{"compound": "Zr₄MnPd₃", "space_group": "P4/mmm", "method": "r2SCAN meta-GGA", "calculated band gap [eV]": 0.0}
{"compound": "In(SeO₃)Cl", "space_group": "Pbca", "method": "HSE06 hybrid DFT", "calculated band gap [eV]": 5.0}
{"compound": "NaCrGeS₃", "space_group": "P2₁/m", "method": "HSE06 hybrid DFT", "calculated band gap [eV]": 1.8}
{"compound": "Cs₃Re₄O₄(PO₄)₃", "space_group": "P4̄3m", "method": "HSE06 hybrid DFT", "calculated band gap [eV]": 1.4}
{"compound": "CuZnAl4", "space_group": "I41/amd", "method": "r2SCAN meta-GGA", "calculated band gap [eV]": 0.0}
{"compound": "TlPuGeS4", "space_group": "P-1", "method": "HSE06 hybrid DFT", "calculated band gap [eV]": 2.5}
{"compound": "RbCoFe₂Cl₈", "space_group": "P1̄", "method": "r²SCAN+U+rVV10", "calculated band gap [eV]": 0.0}
{"compound": "Sr₂NiPdO₅", "space_group": "Cmc2₁", "method": "HSE06 hybrid DFT", "calculated band gap [eV]": 1.5}
{"compound": "Hf₂BiP", "space_group": "P6₃/mmc", "method": "r2SCAN meta-GGA", "calculated band gap [eV]": 0.0}
{"compound": "Tutton salt Tl₂Co(SeO₄)₂·6H₂O", "method": "r²SCAN+U", "calculated band gap [eV]": 3.9}
{"compound": "La6GeAs5", "space_group": "C2/m", "method": "r²SCAN+rVV10", "calculated band gap [eV]": 0.0}
{"compound": "Sc₃Ta₂NbC₆", "space_group": "C2/m", "method": "HSE06 hybrid DFT", "calculated band gap [eV]": 0.0}